r2SCAN meta-GGA gives tantalum substituted for silicon at the (131) twin boundary in C54-structured TiSi2 (substituting on the most compressed Si site, one solute atom per 0.73 nm², with a the shortest axis and c the longest) (remark: not checked against measurements) an E_seg relative to a substitutional site in bulk TiSi2 (negative if bound) of -0.32 eV.